First-principles data

When the initial uptake of tricarbonyl(trimethylenemethane)ruthenium after the inhibitor benzenethiol (100 Pa; a full layer wherever it stays) on clean Ru(0001) compared with amorphous SiO2 with an OH density of 4.1 nm⁻² (precursor supplied at 10 Pa) is calculated with transition-state theory on rev-vdW-DF2//r2SCAN+rVV10 (no better than guessing on published processes) (remark: this method missed its lab check on sticking probabilities; first steps on ideal surfaces, not a film's selectivity; one patch of a glass that a learned potential made; the reference surface relaxed to a lower form; the slab has a lower form; this approach missed its lab check on selectivity; uptake on Ru(0001) is rough), the log10 of the ratio of the uptake rate on Ru(0001) to that on SiO2 at 150 °C is -5.5.